When CuAu2In2 (P-3m1) is calculated with WC, the DOS near EF (about ±0.2 eV) is 0.238 states/eV per atom.
When Nb2Si5C4Ge3 (R3m, #160) (under an applied pressure of 1 GPa) is calculated with r2SCAN meta-GGA, the DOS near EF (about ±0.4 eV) is 0.390 states/eV per atom.